DFT results

Compound & Symmetry & Method & Result \\
\hline
orthorhombic Fr₄ICl₃ & Cmmm, No. 65 & r²SCAN+rVV10 & conduction-band density-of-states effective mass 0.35 mₑ; effective density of states in the conduction band at room temperature 5.2e+18 per cm³; energy separation between the two lowest conduction bands 0.74 eV; effective mass of holes 4.0 mₑ; hole density-of-states effective mass 5.7 mₑ; valence-band effective DOS at room temperature 3.5e+20 per cm³ \\
monoclinic C₆H₁₅NO₈ & P2₁, No. 4 & r²SCAN+rVV10 & conduction-band density-of-states effective mass 8.9 mₑ; effective density of states in the conduction band at room temperature 6.6e+20 per cm³; energy separation between the two lowest conduction bands 0.03 eV; effective mass of holes 12 mₑ; hole density-of-states effective mass 17 mₑ; valence-band effective DOS at room temperature 1.7e+21 per cm³ \\
rhombohedral TlIn₂NpI₆ & R3, No. 146 & r²SCAN+rVV10 & conduction-band density-of-states effective mass 18 mₑ; effective density of states in the conduction band at room temperature 1.9e+21 per cm³; energy difference from the first conduction band to the next with the same spin 0.04 eV; energy separation to the opposite-spin conduction band minimum 0.76 eV; effective mass of holes 2.4 mₑ; hole density-of-states effective mass 1.9 mₑ \\
BaMnRuO6 & P312 & r²SCAN+U & conduction-band density-of-states effective mass 1.9 mₑ; effective density of states in the conduction band at room temperature 6.4e+19 per cm³; energy difference from the first conduction band to the next with the same spin 2.63 eV; energy separation to the opposite-spin conduction band minimum 0.61 eV; effective mass of holes 1.0 mₑ; hole density-of-states effective mass 1.2 mₑ \\
triclinic Li₂SnP₂O₇ & P-1, No. 2 & r²SCAN & conduction-band density-of-states effective mass 1.0 mₑ; effective density of states in the conduction band at room temperature 2.5e+19 per cm³; energy separation between the two lowest conduction bands 0.33 eV; effective mass of holes 9.6 mₑ; hole density-of-states effective mass 13 mₑ; valence-band effective DOS at room temperature 1.1e+21 per cm³ \\
Ba2TiTaS6 & R-3m & r²SCAN & conduction-band density-of-states effective mass 0.97 mₑ; effective density of states in the conduction band at room temperature 2.4e+19 per cm³; energy separation between the two lowest conduction bands 0.00 eV; effective mass of holes 1.5 mₑ; hole density-of-states effective mass 4.4 mₑ; valence-band effective DOS at room temperature 2.3e+20 per cm³ \\
Ba3PN & Pmc21 & r²SCAN+rVV10 & conduction-band density-of-states effective mass 0.56 mₑ; effective density of states in the conduction band at room temperature 1.1e+19 per cm³; energy separation between the two lowest conduction bands 0.12 eV; effective mass of holes 1.9 mₑ; hole density-of-states effective mass 5.1 mₑ; valence-band effective DOS at room temperature 2.8e+20 per cm³ \\
RbCeO(AsO4) & C2/c & r²SCAN & conduction-band density-of-states effective mass 50 mₑ; effective density of states in the conduction band at room temperature 8.8e+21 per cm³; energy separation between the two lowest conduction bands 0.00 eV; effective mass of holes 2.0 mₑ; hole density-of-states effective mass 8.7 mₑ; valence-band effective DOS at room temperature 6.5e+20 per cm³ \\
tetragonal Rb₂Li₂TeSe & P4mm, No. 99 & r²SCAN+rVV10 & conduction-band density-of-states effective mass 0.28 mₑ; effective density of states in the conduction band at room temperature 3.8e+18 per cm³; energy separation between the two lowest conduction bands 0.56 eV; effective mass of holes 1.2 mₑ; hole density-of-states effective mass 2.8 mₑ; valence-band effective DOS at room temperature 1.2e+20 per cm³ \\
HgMn(SeO4)2 & C2/m & r²SCAN+U & conduction-band density-of-states effective mass 0.47 mₑ; effective density of states in the conduction band at room temperature 8.1e+18 per cm³; energy difference from the first conduction band to the next with the same spin 1.36 eV; effective mass of holes 2.4 mₑ; hole density-of-states effective mass 2.6 mₑ; valence-band effective DOS at room temperature 1.1e+20 per cm³ \\
triclinic RbAlAs₂O₇ & P-1, No. 2 & r²SCAN & conduction-band density-of-states effective mass 0.50 mₑ; effective density of states in the conduction band at room temperature 8.8e+18 per cm³; energy separation between the two lowest conduction bands 1.48 eV; effective mass of holes 6.3 mₑ; hole density-of-states effective mass 7.5 mₑ; valence-band effective DOS at room temperature 5.2e+20 per cm³ \\
monoclinic Cs₃GdO₃ & C2/m, No. 12 & r²SCAN+rVV10 & conduction-band density-of-states effective mass 0.55 mₑ; effective density of states in the conduction band at room temperature 1e+19 per cm³; energy difference from the first conduction band to the next with the same spin 1.41 eV; effective mass of holes 11 mₑ; hole density-of-states effective mass 11 mₑ; valence-band effective DOS at room temperature 9.3e+20 per cm³ \\
orthorhombic KLiMoO₄·H₂O & Pbca, No. 61 & r²SCAN & conduction-band density-of-states effective mass 12 mₑ; effective density of states in the conduction band at room temperature 1e+21 per cm³; energy separation between the two lowest conduction bands 0.00 eV; effective mass of holes 12 mₑ; hole density-of-states effective mass 11 mₑ; valence-band effective DOS at room temperature 9e+20 per cm³ \\
tetragonal HoPaSi₂O₈ & I-4m2, No. 119 & r²SCAN & conduction-band density-of-states effective mass 22 mₑ; effective density of states in the conduction band at room temperature 2.6e+21 per cm³; energy separation between the two lowest conduction bands 0.02 eV; effective mass of holes 2.7 mₑ; hole density-of-states effective mass 7.7 mₑ; valence-band effective DOS at room temperature 5.3e+20 per cm³ \\
orthorhombic LiBaNdS₃ & Pnma, No. 62 & r²SCAN+rVV10 & conduction-band density-of-states effective mass 0.52 mₑ; effective density of states in the conduction band at room temperature 9.5e+18 per cm³; energy separation between the two lowest conduction bands 0.52 eV; effective mass of holes 1.4 mₑ; hole density-of-states effective mass 2.3 mₑ; valence-band effective DOS at room temperature 8.6e+19 per cm³ \\
orthorhombic CsBaTiF₆ & Imma, No. 74 & r²SCAN+U & conduction-band density-of-states effective mass 9.7 mₑ; effective density of states in the conduction band at room temperature 7.5e+20 per cm³; energy difference from the first conduction band to the next with the same spin 0.12 eV; energy separation to the opposite-spin conduction band minimum 0.63 eV; effective mass of holes 32 mₑ; hole density-of-states effective mass 12 mₑ \\
triclinic Ca₂NiSbO₆ & P-1, No. 2 & r²SCAN+U & conduction-band density-of-states effective mass 6.5 mₑ; effective density of states in the conduction band at room temperature 4.1e+20 per cm³; energy difference from the first conduction band to the next with the same spin 0.00 eV; energy separation to the opposite-spin conduction band minimum 1.42 eV; effective mass of holes 1.2 mₑ; hole density-of-states effective mass 0.95 mₑ \\
trigonal Cs₃BaMn₂Br₉ & P-3m1, No. 164 & r²SCAN+U+rVV10 & conduction-band density-of-states effective mass 0.45 mₑ; effective density of states in the conduction band at room temperature 7.5e+18 per cm³; energy difference from the first conduction band to the next with the same spin 0.11 eV; effective mass of holes 6.3 mₑ; hole density-of-states effective mass 13 mₑ; valence-band effective DOS at room temperature 1.2e+21 per cm³ \\
tetragonal Cd₂BiI & I-42d, No. 122 & r²SCAN+rVV10 & conduction-band density-of-states effective mass 0.041 mₑ; effective density of states in the conduction band at room temperature 2.1e+17 per cm³; energy separation between the two lowest conduction bands 2.25 eV; effective mass of holes 1.3 mₑ; hole density-of-states effective mass 3.9 mₑ; valence-band effective DOS at room temperature 1.9e+20 per cm³ \\
Al10Si2O19 & Pm & r²SCAN & conduction-band density-of-states effective mass 0.79 mₑ; effective density of states in the conduction band at room temperature 1.8e+19 per cm³; energy separation between the two lowest conduction bands 1.02 eV; effective mass of holes 4.8 mₑ; hole density-of-states effective mass 6.5 mₑ; valence-band effective DOS at room temperature 4.2e+20 per cm³ \\
cubic Cs₂RbVBr₆ & Fm-3m, No. 225 & r²SCAN+U+rVV10 & conduction-band density-of-states effective mass 4.8 mₑ; effective density of states in the conduction band at room temperature 2.6e+20 per cm³; energy difference from the first conduction band to the next with the same spin 1.17 eV; energy separation to the opposite-spin conduction band minimum 1.19 eV; effective mass of holes 8.6 mₑ; hole density-of-states effective mass 7.1 mₑ \\
ZnPtIrO6 & P-31c & r²SCAN & conduction-band density-of-states effective mass 8.3 mₑ; effective density of states in the conduction band at room temperature 6e+20 per cm³; energy difference from the first conduction band to the next with the same spin 0.00 eV; effective mass of holes 4.4 mₑ; hole density-of-states effective mass 7.3 mₑ; valence-band effective DOS at room temperature 5e+20 per cm³ \\
monoclinic Tl₂Se₅ & C2/m, No. 12 & r²SCAN+rVV10 & conduction-band density-of-states effective mass 0.34 mₑ; effective density of states in the conduction band at room temperature 5.1e+18 per cm³; energy separation between the two lowest conduction bands 1.14 eV; effective mass of holes 0.41 mₑ; hole density-of-states effective mass 1.8 mₑ; valence-band effective DOS at room temperature 6.3e+19 per cm³ \\
triclinic MgAl₂TeSe₃ & P1, No. 1 & r²SCAN+rVV10 & conduction-band density-of-states effective mass 0.40 mₑ; effective density of states in the conduction band at room temperature 6.3e+18 per cm³; energy separation between the two lowest conduction bands 0.30 eV; effective mass of holes 1.3 mₑ; hole density-of-states effective mass 2.0 mₑ; valence-band effective DOS at room temperature 7.2e+19 per cm³ \\